Simulation summary

detailed balance with unit sticking on r2SCAN+rVV10//rev-vdW-DF2 predicts that CH$_3$CH$_2$CH$_2$CH$_3$/NiSi(111) with mixed Ni/Si termination (remark: the same calculation in rev-vdW-DF2 missed its lab check on binding energies) has a desorption rate constant at 200 °C, log10(k/s⁻¹) of 11.2, a desorption rate constant at 300 °C, log10(k/s⁻¹) of 11.9 and a desorption rate constant at 400 °C, log10(k/s⁻¹) of 12.3. detailed balance with unit sticking on r2SCAN+rVV10//rev-vdW-DF2 gives CH3NH2 adsorbed on N/Ti-terminated TiN(100) (remark: the same calculation in rev-vdW-DF2 missed its lab check on binding energies) a desorption rate constant at 200 °C, log10(k/s⁻¹) of 5.7, a desorption rate constant at 300 °C, log10(k/s⁻¹) of 7.5 and a desorption rate constant at 400 °C, log10(k/s⁻¹) of 8.8. detailed balance with unit sticking on r2SCAN+rVV10//rev-vdW-DF2 predicts that Al(N(CH3)2)F2 adsorbed on Al/Co-terminated CoAl(110) (remark: the same calculation in rev-vdW-DF2 missed its lab check on binding energies; the slab's lower magnetic state isn't used) has a desorption rate constant at 200 °C, log10(k/s⁻¹) of -6.8, a desorption rate constant at 300 °C, log10(k/s⁻¹) of -2.4 and a desorption rate constant at 400 °C, log10(k/s⁻¹) of 0.6. detailed balance with unit sticking on rev-vdW-DF2 predicts that SiH$_2$Cl$_2$ on Cu(111) (remark: this method missed its lab check on binding energies) has a desorption rate constant at 200 °C, log10(k/s⁻¹) of 11.7, a desorption rate constant at 300 °C, log10(k/s⁻¹) of 12.5 and a desorption rate constant at 400 °C, log10(k/s⁻¹) of 13.0.